First-principles data

Hf6NbC7 [R-3m], neutral Hf vacancy (site 1 of 3), 42-atom cell, from the pure elements by OFR2 (remark: doubtful: it includes the strain energy of another functional's geometry) -> ΔEf 8.2 eV